amorphous HfO2 and amorphous SiO2 between TiN(001) electrodes with 1.7 more O per nm², O atom (bonded to 1 Si at 1.59 Å and 1 Ti at 1.85 Å with an angle of 157°; 2.0 Å into the amorphous SiO2 from the electrode's outer plane) in a stack by LAK ΔSCF on r2SCAN geometries (remark: atoms' shifts narrowly missed their lab check; one small model of the interface; the shift's zero is unsure by a few tenths of an eV; includes this model's interface dipole) -> core-level O 1s binding-energy shift (relative to the mean line 3 to 5.5 Å from the metal in the amorphous HfO2) -0.77 eV
gas-phase reaction MnF3 → MnF2 + F by r2SCAN-D4//PBE0-D3(BJ) -> bond dissociation enthalpy at 298 K 352.1 kJ/mol
amorphous mixed oxide of indium, gallium and zinc in the atomic proportions 3:1:1, Zn atom (bonded to 5 O at 1.92 to 2.21 Å), no defects, quench #4 by LAK on r2SCAN geometries (remark: such values missed their lab check; a learned potential made the glass) -> quadrupole coupling C_Q of ⁶⁷Zn -26.2 MHz
Al single atom on freestanding graphene with a V6 hole (one C6 ring removed) edged by 6 substitutional O atoms, at its adsorption site by r2SCAN+rVV10 -> Bader charge of Al 1.00 e, Hirshfeld moment of Al 0.00 μB, net spin moment 0 μB, shortest Al-O distance 2.26 Å
silicon substituting for zinc together with added hydrogen near the amorphous Al2O3/amorphous InGaZn4O7 interface, in the amorphous InGaZn4O7, 2.6 Å away from interface 1 by r2SCAN (remark: one site in one model; includes a wider rearrangement of the stack; not checked against measurements) -> binding energy (positive if bound) relative to interstitial H 6.9 Å into the amorphous InGaZn4O7 (Fermi level at the VBM of amorphous InGaZn4O7) -0.62 eV, binding energy (positive if bound) relative to interstitial H 6.9 Å into the amorphous InGaZn4O7 (Fermi level at mid-gap of amorphous InGaZn4O7) -0.62 eV, binding energy (positive if bound) relative to interstitial H 6.9 Å into the amorphous InGaZn4O7 (Fermi level at the CBM of amorphous InGaZn4O7) -0.62 eV
Co(0001) (FM state) with Zn on one Co site 4.0 Å deep by BEEF-vdW on rescaled rev-vdW-DF2 geometries (remark: the same calculation in rev-vdW-DF2 missed its lab check on pure metals) -> substitution energy (Zn taken from solid Zn, Co returned to ferromagnetic solid Co) 0.21 eV
77° (1 0 0)/(3 -2 6) asymmetric grain boundary in MnP-type NiSi by PBEsol + Landauer transport (remark: the same calculation in r2SCAN missed its lab check on pure metals' clean boundaries; a form of nearly equal energy has another resistance; may not be converged) -> specific resistance 2.25 fΩ m², mean electron reflection probability (incident from the (1 0 0) grain) 60.2 %, mean electron reflection probability (incident from the (3 -2 6) grain) 55.7 %, Landauer conductance per area 0.2574 ×10¹⁵ S/m²
clean Mo(110) vs. methylated amorphous SiO2 as a proxy for SiOCH, with Si-CH3 and OH densities of 2.8 and 1.4 nm⁻², initial uptake of tricarbonyl(2,3-dimethylbutadiene)ruthenium with no inhibitor, precursor partial pressure 10 Pa by transition-state theory on rev-vdW-DF2//r2SCAN+rVV10 (no better than guessing on published processes) (remark: this method missed its lab check on sticking probabilities; first steps on ideal surfaces, not a film's selectivity; one patch of a glass that a learned potential made; the limits are for a further step that takes 1 s or no time; the slab may have a lower form; this approach missed its lab check on selectivity; uptake on Mo(110) may be too high; uptake on SiOCH may be too low) -> lower limit of log10 of the uptake rate on Mo(110) over that on SiOCH (250 °C) 12.6, lower limit of log10 of the uptake rate on Mo(110) over that on SiOCH (350 °C) 11.6, upper limit of log10 of the uptake rate on Mo(110) over that on SiOCH (250 °C) 15.0, upper limit of log10 of the uptake rate on Mo(110) over that on SiOCH (350 °C) 14.0